{"formula": "amorphous Si4O5N2", "case": "reaction Si-N + H2 → Si-H + H-N of one molecule with one Si-N bond, at one 1.71 Å bond picked as typical, with the attacked Si bonded to 1 O and 3 N, and the leaving N to 3 Si at angles of 113° and 119° to the bond", "xc": "r2SCAN+rVV10", "remark": "a learned potential made the glass", "theoretical Eg(Γ) before the molecule arrives [eV]": 4.91, "theoretical Γ-point band gap of the supercell in the pre-reaction complex [eV]": 4.95}
{"formula": "a-TiSi2O6", "case": "reaction Si-O + NH3 → Si-NH2 + H-O of one molecule with one Si-O bond, one representative site, d(Si–O) = 1.63 Å, ∠Si–O–Si = 126°, attacked Si bound to 4 O, leaving O to 2 Si", "xc": "PBE0-D3(BJ) on r2SCAN+rVV10 geometries", "remark": "a learned potential made the glass", "theoretical Eg(Γ) before the molecule arrives [eV]": 5.76, "theoretical Γ-point band gap of the supercell in the pre-reaction complex [eV]": 5.80, "theoretical Eg(Γ) at the transition state [eV]": 5.66, "theoretical zone-centre energy gap of the cell at the product geometry [eV]": 5.80}